First-principles data

H-elimination step BHN(C(CH3)(NCH3))(CH3)(ad) → BN(C(CH3)(NCH3))(CH3)(ad) + H(ad) on Ru(10-15) by harmonic transition-state theory on optB88-vdW//rev-vdW-DF2 (remark: the same calculation in rev-vdW-DF2 missed its lab check on barriers; a bond is so stretched that an adsorbate may be little more than its pieces) -> log10 of the forward rate constant in s⁻¹ at 200 °C 12.2, log10 of the forward rate constant in s⁻¹ at 300 °C 12.2, log10 of the forward rate constant in s⁻¹ at 400 °C 12.2
reaction Al(C2H5)(MeCp)* → Al(MeCp)* + C2H5* on Al/Sc-terminated Al3Sc(111) by harmonic transition-state theory on RPBE//rev-vdW-DF2 -> log10 of the forward rate constant in s⁻¹ at 200 °C 6.2, log10 of the forward rate constant in s⁻¹ at 300 °C 7.3, log10 of the forward rate constant in s⁻¹ at 400 °C 8.1, log10 of the reverse rate constant in s⁻¹ at 300 °C, per site at unit coverages 4.0
CHOH(a) → HCO(a) + H(a) on the Ni(111) facet by harmonic transition-state theory on r²SCAN+rVV10//rev-vdW-DF2 (remark: the same calculation in rev-vdW-DF2 missed its lab check on barriers) -> log10 of the forward rate constant in s⁻¹ at 200 °C 6.1, log10 of the forward rate constant in s⁻¹ at 300 °C 7.4, log10 of the forward rate constant in s⁻¹ at 400 °C 8.3, log10 of the reverse rate constant in s⁻¹ at 300 °C, per site at unit coverages 2.2
reaction TiF4* + Si* → TiF3* + SiF* on Si-terminated C49-TiSi2(021) (axes a < c < b) by harmonic transition-state theory on r²SCAN+rVV10//rev-vdW-DF2 (remark: the same calculation in rev-vdW-DF2 missed its lab check on barriers; DFT didn't follow the whole path) -> log10 of the forward reaction rate per site in s⁻¹ at unit coverages and 200 °C 9.7, log10 of the forward reaction rate per site in s⁻¹ at unit coverages and 300 °C 10.0, log10 of the forward reaction rate per site in s⁻¹ at unit coverages and 400 °C 10.3
step in which adsorbed MoO2Br2 and adsorbed Zn react to give adsorbed MoO2Br and adsorbed ZnBr on Mo(110) by harmonic transition-state theory on RPBE//rev-vdW-DF2 (remark: only an estimate, as no saddle converged) -> log10 of the forward reaction rate per site in s⁻¹ at unit coverages and 200 °C 0.1, log10 of the forward reaction rate per site in s⁻¹ at unit coverages and 300 °C 2.4, log10 of the forward reaction rate per site in s⁻¹ at unit coverages and 400 °C 4.0, log10 of the reverse rate constant in s⁻¹ at 300 °C, per site at unit coverages 3.8
surface step HCl* + O* → OH* + Cl* over Si-terminated WSi2(112) (tetragonal phase) by harmonic transition-state theory on optB88-vdW//rev-vdW-DF2 (remark: the same calculation in rev-vdW-DF2 missed its lab check on barriers; the surface itself rearranges; a lower minimum lies just before the saddle) -> log10 of the forward reaction rate per site in s⁻¹ at unit coverages and 200 °C 12.1, log10 of the forward reaction rate per site in s⁻¹ at unit coverages and 300 °C 11.9, log10 of the forward reaction rate per site in s⁻¹ at unit coverages and 400 °C 11.8
step SiH4* + F* → SiH3* + HF* on Mo3Si(110) with Si termination by harmonic transition-state theory on rev-vdW-DF2 (remark: this method missed its lab check on barriers) -> log10 of the forward reaction rate per site in s⁻¹ at unit coverages and 200 °C -3.7, log10 of the forward reaction rate per site in s⁻¹ at unit coverages and 300 °C -0.7, log10 of the forward reaction rate per site in s⁻¹ at unit coverages and 400 °C 1.4, log10 of the reverse rate constant in s⁻¹ at 300 °C, per site at unit coverages 8.1
bond-breaking step that turns adsorbed TiNI3 into adsorbed TiNI2 plus iodine adatom on N/Ti-terminated TiN(100) by harmonic transition-state theory on r²SCAN+rVV10//rev-vdW-DF2 (remark: the same calculation in rev-vdW-DF2 missed its lab check on barriers) -> log10 of the forward rate constant in s⁻¹ at 200 °C 8.9, log10 of the forward rate constant in s⁻¹ at 300 °C 9.5, log10 of the forward rate constant in s⁻¹ at 400 °C 9.9, log10 of the reverse rate constant in s⁻¹ at 300 °C, per site at unit coverages 9.6
AlH2I(a) → AlH2(a) + I(a) on the Cu(111) facet by harmonic transition-state theory on RPBE//rev-vdW-DF2 -> log10 of the forward rate constant in s⁻¹ at 200 °C 11.7, log10 of the forward rate constant in s⁻¹ at 300 °C 11.8, log10 of the forward rate constant in s⁻¹ at 400 °C 12.0, log10 of the reverse rate constant in s⁻¹ at 300 °C, per site at unit coverages 12.1, log10 of the fraction of gas-phase collisions with the surface that lead to reaction at 300 °C 0.0
CH3NC(CH2)N(ads) → CH2CN(ads) + CH3N(ads) on RuAl(100) with Al termination by harmonic transition-state theory on r²SCAN+rVV10//rev-vdW-DF2 (remark: the same calculation in rev-vdW-DF2 missed its lab check on barriers) -> log10 of the forward rate constant in s⁻¹ at 200 °C -2.1, log10 of the forward rate constant in s⁻¹ at 300 °C 0.7, log10 of the forward rate constant in s⁻¹ at 400 °C 2.6, log10 of the reverse rate constant in s⁻¹ at 300 °C, per site at unit coverages 8.2
NH2NH(a) → NH2(a) + NH(a) on the iridium (211) surface by harmonic transition-state theory on optB88-vdW//rev-vdW-DF2 (remark: the same calculation in rev-vdW-DF2 missed its lab check on barriers) -> log10 of the forward rate constant in s⁻¹ at 200 °C 9.3, log10 of the forward rate constant in s⁻¹ at 300 °C 10.2, log10 of the forward rate constant in s⁻¹ at 400 °C 10.9, log10 of the reverse rate constant in s⁻¹ at 300 °C, per site at unit coverages -7.5
MoNCl3* → MoNCl2* + Cl* on the Mo/N-terminated β-Mo2N(001) surface by harmonic transition-state theory on rev-vdW-DF2 (remark: this method missed its lab check on barriers) -> log10 of the forward rate constant in s⁻¹ at 200 °C 10.8, log10 of the forward rate constant in s⁻¹ at 300 °C 11.2, log10 of the forward rate constant in s⁻¹ at 400 °C 11.5, log10 of the reverse rate constant in s⁻¹ at 300 °C, per site at unit coverages 11.9
reaction CN* → C* + N* on Hf/N-terminated HfN(100) by harmonic transition-state theory on rev-vdW-DF2 (remark: this method missed its lab check on barriers; the program warned about an electronic state; a much lower path may exist) -> log10 of the forward rate constant in s⁻¹ at 200 °C -23.3, log10 of the forward rate constant in s⁻¹ at 300 °C -17.2, log10 of the forward rate constant in s⁻¹ at 400 °C -12.8, log10 of the reverse rate constant in s⁻¹ at 300 °C, per site at unit coverages 5.1
CH3CH2C* dissociation to CH3CHC* + H* over Si-terminated TiSi(210) (lattice constants b < c < a) by harmonic transition-state theory on RPBE//rev-vdW-DF2 -> log10 of the forward rate constant in s⁻¹ at 200 °C 7.8, log10 of the forward rate constant in s⁻¹ at 300 °C 8.8, log10 of the forward rate constant in s⁻¹ at 400 °C 9.5, log10 of the reverse rate constant in s⁻¹ at 300 °C, per site at unit coverages 10.5
reaction NiCp2* → Ni(Cp)* + (Cp)* on Ni/Si-terminated NiSi(111) precovered with 1.9 (Cp) per nm², 1.54 nm² cell by harmonic transition-state theory on rev-vdW-DF2 (remark: this method missed its lab check on clean surfaces' barriers; DFT didn't follow the whole path; may be too fast, as any rise to the separated fragments isn't counted) -> log10 of the forward rate constant in s⁻¹ at 200 °C -0.7, log10 of the forward rate constant in s⁻¹ at 300 °C 1.7, log10 of the forward rate constant in s⁻¹ at 400 °C 3.3
bond-breaking step that turns adsorbed CH2C into adsorbed CHC plus hydrogen adatom on Co/Si-terminated CoSi(100) by harmonic transition-state theory on rev-vdW-DF2 (remark: this method missed its lab check on barriers) -> log10 of the forward rate constant in s⁻¹ at 200 °C 5.5, log10 of the forward rate constant in s⁻¹ at 300 °C 6.8, log10 of the forward rate constant in s⁻¹ at 400 °C 7.7, log10 of the reverse rate constant in s⁻¹ at 300 °C, per site at unit coverages 10.8
the reaction Co(EtCp)* → Co(cyclo[C(CHCH3)CHCHCHCH])* + H* on Si-terminated CoSi2(111) by harmonic transition-state theory on rev-vdW-DF2 (remark: this method missed its lab check on barriers) -> log10 of the forward rate constant in s⁻¹ at 200 °C 3.9, log10 of the forward rate constant in s⁻¹ at 300 °C 5.5, log10 of the forward rate constant in s⁻¹ at 400 °C 6.7, log10 of the reverse rate constant in s⁻¹ at 300 °C, per site at unit coverages 6.2
reaction Al(CH2CHCH2)(N(CH3)2)2* → Al(CH2CHCH2)(N(CH3)2)* + N(CH3)2* on Al/Rh-terminated RhAl(110) by harmonic transition-state theory on r²SCAN+rVV10//rev-vdW-DF2 (remark: the same calculation in rev-vdW-DF2 missed its lab check on barriers) -> log10 of the forward rate constant in s⁻¹ at 200 °C 4.9, log10 of the forward rate constant in s⁻¹ at 300 °C 6.5, log10 of the forward rate constant in s⁻¹ at 400 °C 7.7, log10 of the reverse rate constant in s⁻¹ at 300 °C, per site at unit coverages 6.6, log10 of the fraction of gas-phase collisions with the surface that lead to reaction at 300 °C 0.0
the reaction SiClOC(CH3)(CHC(CH3)(O))* → acac* + SiCl* on Si-terminated NiSi2(111), acac: acetylacetonate by harmonic transition-state theory on optB88-vdW//rev-vdW-DF2 (remark: the same calculation in rev-vdW-DF2 missed its lab check on barriers) -> log10 of the forward rate constant in s⁻¹ at 200 °C 1.5, log10 of the forward rate constant in s⁻¹ at 300 °C 3.7, log10 of the forward rate constant in s⁻¹ at 400 °C 5.3, log10 of the reverse rate constant in s⁻¹ at 300 °C, per site at unit coverages 7.9
loss of one Br atom from adsorbed AlH2Br to the surface, forming AlH2* and Br*, on Al-terminated Al3Ti(110) by harmonic transition-state theory on r²SCAN+rVV10//rev-vdW-DF2 (remark: the same calculation in rev-vdW-DF2 missed its lab check on barriers) -> log10 of the forward rate constant in s⁻¹ at 200 °C 10.0, log10 of the forward rate constant in s⁻¹ at 300 °C 10.5, log10 of the forward rate constant in s⁻¹ at 400 °C 10.9, log10 of the reverse rate constant in s⁻¹ at 300 °C, per site at unit coverages 12.4, log10 of the fraction of gas-phase collisions with the surface that lead to reaction at 300 °C 0.0
step Ir(CH3C(O)CHC(CH2)O)* → Ir* + CH3C(O)CHC(CH2)O* on the Al/Ir-terminated IrAl(110) surface by harmonic transition-state theory on optB88-vdW//rev-vdW-DF2 (remark: the same calculation in rev-vdW-DF2 missed its lab check on barriers; an earlier saddle may be higher; the saddle is mainly another motion than the bond's breaking) -> log10 of the forward rate constant in s⁻¹ at 200 °C 0.2, log10 of the forward rate constant in s⁻¹ at 300 °C 2.7, log10 of the forward rate constant in s⁻¹ at 400 °C 4.4, log10 of the reverse rate constant in s⁻¹ at 300 °C, per site at unit coverages 2.8
the reaction CH3CNC* → CH3C* + CN* on Ni-terminated δ-Ni2Si(100) (axes b < a < c) by harmonic transition-state theory on rev-vdW-DF2 (remark: this method missed its lab check on barriers) -> log10 of the forward rate constant in s⁻¹ at 200 °C 5.8, log10 of the forward rate constant in s⁻¹ at 300 °C 7.1, log10 of the forward rate constant in s⁻¹ at 400 °C 8.0, log10 of the reverse rate constant in s⁻¹ at 300 °C, per site at unit coverages 2.8
BCl2(a) → BCl(a) + Cl(a) on the Rh(111) facet by harmonic transition-state theory on optB88-vdW//rev-vdW-DF2 (remark: the same calculation in rev-vdW-DF2 missed its lab check on barriers) -> log10 of the forward rate constant in s⁻¹ at 200 °C 11.3, log10 of the forward rate constant in s⁻¹ at 300 °C 11.6, log10 of the forward rate constant in s⁻¹ at 400 °C 11.8, log10 of the reverse rate constant in s⁻¹ at 300 °C, per site at unit coverages 4.2
reaction Al(C2H5)2(Cp)* → Al(C2H5)(Cp)* + C2H5* on Al/Ni-terminated NiAl(110) by harmonic transition-state theory on RPBE//rev-vdW-DF2 (remark: the reactant is unbound in this method, so this means little) -> log10 of the forward rate constant in s⁻¹ at 200 °C 12.3, log10 of the forward rate constant in s⁻¹ at 300 °C 12.5, log10 of the forward rate constant in s⁻¹ at 400 °C 12.6
the reaction Al(N(CH3)2)Br2* → AlBr2* + N(CH3)2* on Al-terminated γ-TiAl(110) by harmonic transition-state theory on r²SCAN+rVV10//rev-vdW-DF2 (remark: the same calculation in rev-vdW-DF2 missed its lab check on barriers; the slab's lower magnetic state isn't used) -> log10 of the forward rate constant in s⁻¹ at 200 °C 3.6, log10 of the forward rate constant in s⁻¹ at 300 °C 5.3, log10 of the forward rate constant in s⁻¹ at 400 °C 6.5, log10 of the reverse rate constant in s⁻¹ at 300 °C, per site at unit coverages 8.0, log10 of the fraction of gas-phase collisions with the surface that lead to reaction at 300 °C 0.0
step in which adsorbed CH3N(CH)CHCN(CH3)CH3 and adsorbed O react to give adsorbed CH3N(CH)CHCN(CH2)CH3 and adsorbed OH on Co(0001) by harmonic transition-state theory on optB88-vdW//rev-vdW-DF2 (remark: the same calculation in rev-vdW-DF2 missed its lab check on barriers) -> log10 of the forward reaction rate per site in s⁻¹ at unit coverages and 200 °C -0.4, log10 of the forward reaction rate per site in s⁻¹ at unit coverages and 300 °C 1.9, log10 of the forward reaction rate per site in s⁻¹ at unit coverages and 400 °C 3.6, log10 of the reverse rate constant in s⁻¹ at 300 °C, per site at unit coverages 3.8
formation of adsorbed Cp and H from adsorbed cyclopentadiene on the TaSi2(10-12) slab terminated by silicon by harmonic transition-state theory on r²SCAN+rVV10//rev-vdW-DF2 (remark: the same calculation in rev-vdW-DF2 missed its lab check on barriers; a much lower path may exist) -> log10 of the forward rate constant in s⁻¹ at 200 °C 2.6, log10 of the forward rate constant in s⁻¹ at 300 °C 4.6, log10 of the forward rate constant in s⁻¹ at 400 °C 6.1, log10 of the reverse rate constant in s⁻¹ at 300 °C, per site at unit coverages 3.5, log10 of the fraction of gas-phase collisions with the surface that lead to reaction at 300 °C -1.0
dissociation of SiCl2OC(CH3)(CHC(CH3)(O))* into acac* and SiCl2* on Ru/Si-terminated RuSi(110) (CsCl structure), acac: acetylacetonate by harmonic transition-state theory on r²SCAN+rVV10//rev-vdW-DF2 (remark: the same calculation in rev-vdW-DF2 missed its lab check on barriers) -> log10 of the forward rate constant in s⁻¹ at 200 °C -0.2, log10 of the forward rate constant in s⁻¹ at 300 °C 2.1, log10 of the forward rate constant in s⁻¹ at 400 °C 3.7, log10 of the reverse rate constant in s⁻¹ at 300 °C, per site at unit coverages 8.3
SiCl2F2* ⟶ SiClF2* + Cl* at the Si-terminated (011) facet of IrSi (lattice constants b < a < c) by harmonic transition-state theory on optB88-vdW//rev-vdW-DF2 (remark: the same calculation in rev-vdW-DF2 missed its lab check on barriers) -> log10 of the forward rate constant in s⁻¹ at 200 °C 4.0, log10 of the forward rate constant in s⁻¹ at 300 °C 5.5, log10 of the forward rate constant in s⁻¹ at 400 °C 6.4, log10 of the reverse rate constant in s⁻¹ at 300 °C, per site at unit coverages -7.0, log10 of the fraction of gas-phase collisions with the surface that lead to reaction at 300 °C -6.8
SiCl2I* → SiCl2* + I* on the Si-terminated tetragonal MoSi2(112) surface by harmonic transition-state theory on RPBE//rev-vdW-DF2 -> log10 of the forward rate constant in s⁻¹ at 200 °C 7.3, log10 of the forward rate constant in s⁻¹ at 300 °C 8.2, log10 of the forward rate constant in s⁻¹ at 400 °C 8.8, log10 of the reverse rate constant in s⁻¹ at 300 °C, per site at unit coverages 5.9
the reaction SiCl2N(CH3)2* → N(CH3)2* + SiCl2* on Si-terminated ZrSi2(021) (axes c < a < b) by harmonic transition-state theory on rev-vdW-DF2 (remark: this method missed its lab check on barriers) -> log10 of the forward rate constant in s⁻¹ at 200 °C 6.8, log10 of the forward rate constant in s⁻¹ at 300 °C 7.8, log10 of the forward rate constant in s⁻¹ at 400 °C 8.5, log10 of the reverse rate constant in s⁻¹ at 300 °C, per site at unit coverages 3.6
the reaction AlH2(Me-amd)* → AlH(Me-amd)* + H* on Al-terminated θ-CuAl2(001), Me-amd: N,N'-dimethylacetamidinate by harmonic transition-state theory on rev-vdW-DF2 (remark: this method missed its lab check on barriers) -> log10 of the forward rate constant in s⁻¹ at 200 °C 6.8, log10 of the forward rate constant in s⁻¹ at 300 °C 8.0, log10 of the forward rate constant in s⁻¹ at 400 °C 8.9, log10 of the reverse rate constant in s⁻¹ at 300 °C, per site at unit coverages 10.4, log10 of the fraction of gas-phase collisions with the surface that lead to reaction at 300 °C 0.0